CH3CHCHN(CH3)CH3 adsorbed on the (010) surface of NiSi with mixed Ni/Si termination (lattice parameters b < a < c) was studied in r²SCAN+rVV10//rev-vdW-DF2 (remark: the same calculation in rev-vdW-DF2 missed its lab check), where its adsorption energy (negative if bound) equals -2.39 eV and its formation energy (against CH4(g), NH3(g) and H2(g)) equals 3.26 eV.
Within r²SCAN+rVV10//rev-vdW-DF2, N2O adsorbed on Rh(111) already carrying 9.9 O adatoms per square nanometre (1.01 nm² cell) (remark: the same calculation in rev-vdW-DF2 missed its lab check on clean surfaces; the search may have missed a lower arrangement of the layer; the slab's lower magnetic state isn't used) is found to have an adsorption energy (negative if bound) of -0.30 eV.
Within RPBE-D3//r²SCAN+rVV10, adsorbed N2O on clean In0.5Ga0.5As(110) (coverage 0.69 per nm², intact) (remark: the same calculation in r2SCAN+rVV10 missed its lab check; the alloy is an ordered stand-in) is found to have an adsorption energy (negative if bound) of -0.19 eV.
Ru(EtCp)2 adsorbed on bare Ge(100), with buckled dimers (p(2×2)) (coverage 0.78 per nm², intact) was studied in RPBE-D3//r²SCAN+rVV10 (remark: the same calculation in r2SCAN+rVV10 missed its lab check; partly dissociated, with a bond stretched by over 18%), where its adsorption energy (negative if bound) equals -0.99 eV.